According to DFT (LDA), Cs2NaFeI6 (P-3m1) has a mean atomic volume of 36.8 Å³ per atom.
According to MGGAC, LuInCl₂Br₄ (C2) (at the lattice parameters of YLuCl₂Br₄) has a calculated bandgap of 3.89 eV.
At the r²SCAN+rVV10 level, zirconium(IV) telluride (P6₃mc) (uniaxially strained by +3.6% along [11-20], zero transverse strain) shows a calculated bandgap of 0.00 eV.
According to hybrid DFT (HSE06), Al₂Ga₂BP₅ (R3m) (R3m ordering, 14% unlike pairs) has a relative energy vs. the R3m ordering with 43% heteroatomic pairs of 1.123 meV/atom.
According to hybrid DFT (HSE06), Fe₁₃Ge₃ (Pm-3m) (uniaxially strained by +3% along [111], zero transverse strain) (remark: doubtful) has a strain energy of 5.224 meV/atom and a longitudinal stress in uniaxial tension (+) or compression (−) of 4.024 GPa.
According to hybrid DFT (HSE06), Sr4Ti3O10 (I4/mmm) (+1.5% shear strain between [110] and [001]) has a calculated lowest direct band-gap energy E_dir of 3.669 eV, a strain energy of 0.819 meV/atom and a τ_shear of 1.394 GPa.
At the DFT (r2SCAN) level, Ta3WC4 (Pm-3m) shows a crystallographic density D_x of 14.68 g/cm^3, a ⟨d_NN⟩ of 2.221 Å, a unit cell dimension a of 4.442 Å and an avg. NN distance at the W site (6 neighbors) of 2.221 Å.
At the DFT-PBEsol level, CdCu₂O₃ (Pmmn) shows a crystallographic density D_x of 6.775 g/cm^3, a ⟨d_NN⟩ of 1.936 Å, a unit cell dimension a of 3.970 Å, a length of lattice vector b of 9.796 Å, a lattice parameter c of 3.623 Å and an avg. NN distance at the Cd site (8 neighbors) of 2.554 Å.